[transition-state theory on optB88-vdW//r2SCAN+rVV10] Si(100)-(2×1), with one NH2 and one H on each dimer, and every NH2 on the same side of the row, reaction NH2* + aniline → NHPh* + NH3, 1.18 nm² cell, gas at 10 Pa (remark: r2SCAN+rVV10 missed its lab check on sticking probabilities; with estimated vibrations): Arrhenius activation energy for reaction from the adsorbed state (250 °C) = 1.35 eV, common logarithm of the forward reaction rate coefficient (per second, from the adsorbed state) at 250 °C = -1.6, base-10 logarithm of the reverse rate coefficient in s⁻¹ at 250 °C = 0.2, log10 of the probability of reaction per gas-surface collision at 250 °C = -12.2
[RPBE ΔSCF on r2SCAN+rVV10 geometries] bare Mo(110) surface, In atom (bonded to 4 Mo of the surface) of reacted InCl3 (split into In (on Mo) and 3 × Cl (on Mo)), coverage 0.89 per nm² (remark: not checked against measurements; other products may be lower): XPS chemical shift of In 3d5/2 vs. In bonded to 3 Cl in InCl₃(g) (adsorbate-free surface work function added) = -5.30 eV
[LAK + defect scattering theory] Cu [Fm3̄m, no. 225], W_Cu center: residual resistivity increase per at.% of defects, dilute limit = 17.6 μΩ cm per at.%
[PBEsol on rescaled r2SCAN geometries] NbAl3 [I4/mmm], H trapped at a vacancy of Nb (remark: not checked against measurements): base-10 logarithm of the number of vacancies per host atom needed to bind half of the hydrogen atoms at 100 °C = -3.7, base-10 logarithm of the number of vacancies per host atom needed to bind half of the hydrogen atoms at 400 °C = -2.4, base-10 logarithm of the number of vacancies per host atom needed to bind half of the hydrogen atoms at 800 °C = -1.8
[PBE0-D3(BJ)/SMD//B3LYP-D4 with 12 explicit outer waters] conversion of aqueous [Zn(H₂O)₆]²⁺ to [Zn(C₂H₄NO₂)(H₂O)₄]⁺ with uptake of one C₂H₄NO₂⁻ and loss of 2 H₂O, ligand, in any protonation state: glycinate (remark: the same calculation in ωB97M-V/SMD missed its lab check; the method's mean absolute error on like measurements is 2.2 log units): log10 of the complex formation constant at 25 °C = 8.6
[r2SCAN+rVV10] amorphous InGaZnO₄ surface bearing 6.9 OH per square nanometre, etch step *Ga + *OH + HBr(g) → *Ga-Br + H2O(g) (HBr turning OH into H2O, with its Br going to Ga), 1.16 nm² cell (remark: one patch of a glass that a learned potential made; the surface is metastable, as it has a lower form): ZPE correction to the adsorption energy before reaction = 0.04 eV, zero-point contribution to the reaction energy with reactants and products both at infinite separation = 0.06 eV
[DFT-r2SCAN] wurtzite-type GaN with beryllium substituted on 12.5% and titanium on 12.5% of the cation sites, stress-free, one quasi-random Ga36Be6Ti6N48 cell (remark: not checked against measurements): vL along c at constant D = 7.82 km/s
[r2SCAN+rVV10] (Mg, W) co-doped monoclinic ZrO₂ (P21/c) with 3.12% Mg and 3.12% W on the cation sites, stress-free, one quasi-random Zr30MgWO64 cell (remark: not checked against measurements): theoretical band gap (counting any defect levels) = 2.80 eV
[r2SCAN+rVV10] a vacancy of Sn in free-standing monolayer SnO (remark: such values missed their lab check): (2-/-) CTL above the VBM = 1.75 eV, (2-/-) CTL below the CBM = 1.67 eV, vacuum-referenced (-1/-2) charge transition level = -4.11 eV
[r2SCAN+rVV10] polar orthorhombic (Pca21) HfO2 with In on 6.25% of the cation sites and Ta on 6.25% of the cation sites, stress-free, one quasi-random Hf28In2Ta2O64 cell, uniform polarization reversal through the tetragonal structure: cell volume per cation at the saddle point = 33.20 Å3, theoretical band gap (at the transition state) = 4.31 eV
[optB88-vdW//PBE0-D3(BJ)] the gas-phase reaction cyclo[CH(SiH3)CHCHCHCH] → cyclo[C(SiH2)CHCHCHCH] + H2 (remark: the same calculation in ωB97M-V missed its lab check on main-group barriers): activation enthalpy ΔH‡ at 298 K, one step = 278.9 kJ mol⁻¹
[r2SCAN+rVV10] (001)-oriented m-Hf₀.₅Zr₀.₅O₂ (P21/c) between two tungsten (110) electrodes shorted to each other, 8 cation planes thick, ordered alloy, clamped to the polar phase's lattice, twofold axis a along the polar phase's long axis, bcc W strained to fit the film, abrupt single-domain model, planes counted from an interface, mean of both sides (remark: not checked against measurements): mean net Bader charge on the cations of cation layer 1 = 2.41 e, mean net Bader charge on the cations of cation layer 2 = 2.66 e, mean net Bader charge on the cations of cation layer 3 = 2.66 e, mean net Bader charge on the cations of cation layer 4 = 2.66 e
[PBEsol ΔSCF on r2SCAN+rVV10 geometries] Ir(111), with a quarter layer of O in fcc hollows (2×2), N atom (in N2; bonded to N, and to Ir of the surface) of reacted N2O (split into N2 (on Ir) and O (on Ir)), coverage 0.98 per nm² (remark: other products may be lower): N 1s binding energy (referenced to the Fermi level, calibrated to one measured line) = 400.57 eV
[optB88-vdW//rev-vdW-DF2] WB4 [P63/mmc] (remark: not checked against measurements): enthalpy of formation = -0.21 eV/atom
[r2SCAN+rVV10] wurtzite AlN with Ga on 12.5% of the cation sites and Gd on 12.5% of the cation sites, stress-free, one quasi-random Al36Ga6Gd6N48 cell, single domain (remark: not checked against measurements): piezoelectric constant e33 = 1.51 C m⁻², piezoelectric constant e31 = -0.61 C m⁻², piezoelectric constant e15 = -0.40 C m⁻², effective piezoelectric stress coefficient e31,f of a clamped film = -1.17 C m⁻²
[r2SCAN+rVV10] the 180° domain wall on (10-10) in wurtzite Al0.417Ga0.583N, the zigzag inversion boundary IDB*, one random arrangement of 216 sites: single-domain lattice parameter a = 3.145 Å, single-domain lattice constant c = 5.099 Å
[DD-PBE0 on HSE06 geometries] 4H-SiC, Fᵢ-F_C complex, 4H polytype, charge +1, spin 1/2, on the quasi-cubic site of C, about C1 symmetry (remark: probably depends on the cell's size): spin population summed over all C atoms = 0.21 electrons, spin population summed over all F atoms = 0.06 electrons, spin population summed over all Si atoms = 0.73 electrons
[PW6B95-D3(BJ)//ωB97X-D3(BJ)] the gas-phase abstraction RuF5 + H → RuF4 + HF (remark: the same calculation in ωB97M-V missed its lab check on activation energies): activation enthalpy at 298 K (from separated reactants, quintet path) = -35.1 kJ/mol
[PBEsol on r2SCAN+rVV10 geometries] a (001) superlattice of rutile TiO2 and GeO2, 3 and 1 cation planes in turn, stress-free, space group Amm2, the ideal rutile cell's axes a ≤ b (remark: not checked against measurements): average Born effective charge of Ti along the a axis = 5.81 e, average Born dynamical charge of Ti along b = 5.81 e, average Born effective charge of Ti along the c axis = 7.10 e, average Born effective charge of Ge along the a axis = 4.78 e, average Born dynamical charge of Ge along b = 4.78 e, average Born effective charge of Ge along the c axis = 5.35 e
[DFT-HSE06] polar orthorhombic (Pca21) HfO₂ with Lu on 6.25% of the cation sites and Ta on 6.25% of the cation sites, stress-free, one quasi-random Hf28Lu2Ta2O64 cell (remark: not checked against measurements): bulk modulus K (VRH) = 215 GPa, Hill-averaged shear modulus = 116 GPa
[PBE0-D3(BJ)//ωB97X-D3(BJ)] reaction WF₃Cl₃(g) → WF₂Cl₃(g) + F(g) (remark: not checked against measurements): D_0 = 4.02 eV
[DFT-PBEsol] TiC [Fm3̄m, no. 225], random substitution of carbon by chlorine, 12.0 per 100 lattice sites, or 24% of the C sites: typical Cl–Cl nearest-neighbor distance = 2.97 Å, typical interatomic distance from chlorine to the closest carbon atom = 3.09 Å, typical interatomic distance from chlorine to the closest titanium atom = 2.33 Å, typical C–C nearest-neighbor distance = 3.08 Å, typical interatomic distance from carbon to the closest titanium atom = 2.04 Å, typical Ti–Ti nearest-neighbor distance = 2.86 Å
[r2SCAN+rVV10] adsorbate-free Ge(100) with buckled Ge-Ge dimers in a p(2×2) arrangement, C atom (in C2H6N; bonded to 3 H and N; one of 2 alike) of the adsorbed product of the step Hf(NMe2)4 → Hf(NMe2)3* + NMe2*, coverage 0.78 per nm² (remark: the product may have lower forms): C-H bond length (min) = 1.09 Å, max. C-H bond distance = 1.10 Å, d(C–N) = 1.45 Å, height z (z = 0 at the top heavy atom of the adsorbate-free surface) = 1.5 Å
[RPBE//rev-vdW-DF2] Mo₃Si(211) surface [Pm3̄n, no. 223], outer planes as cut: Mo2/Mo2/Mo2Si2/Mo2 at depths of 0.0/1.0/1.5/2.0 Å (remark: not checked against measurements): vacuum work function = 3.58 eV